{"formula": "Mo((CH3)3CN)2(N(CH3)2)2 adsorbed on Mo(110) precovered with 2.3 (CH3)3CN per nm²", "case": "slab area 1.75 × 10⁻¹⁴ cm² per cell", "xc": "RPBE//rev-vdW-DF2", "remark": "the same calculation in rev-vdW-DF2 missed its lab check on clean surfaces", "E_ads (negative if bound) [eV]": 3.62, "weakening of adsorption relative to the clean surface (positive if weaker) [eV]": 4.05}
{"formula": "HCHO adsorbed on Ru(0001) precovered with 11.8 O per nm²", "case": "1.02 nm² cell", "xc": "optB88-vdW//rev-vdW-DF2", "remark": "the same calculation in rev-vdW-DF2 missed its lab check on clean surfaces", "E_ads (negative if bound) [eV]": -0.46, "weakening of adsorption relative to the clean surface (positive if weaker) [eV]": 0.90}
{"formula": "SiF4 adsorbed on hydroxylated β-Ga2O3(010) with 5.8 terminal OH and 5.8 bridging OH per nm²", "case": "intact molecule, surface coverage 0.73 nm^-2", "xc": "ωB97M-V//r²SCAN+rVV10", "remark": "not checked against measurements; a bond of the surface opens", "adsorption energy E_ads (negative = exothermic) [eV]": -2.08}
{"formula": "trisilylamine adsorbed on Ge(100)-(2×1), with one OH and one H on each dimer, and every OH on the same side of the row", "case": "intact molecule, surface coverage 0.78 nm^-2", "xc": "RPBE-D3//r²SCAN+rVV10", "remark": "not checked against measurements; at best metastable, as a reacted form is lower in r2SCAN+rVV10", "adsorption energy E_ads (negative = exothermic) [eV]": -0.51}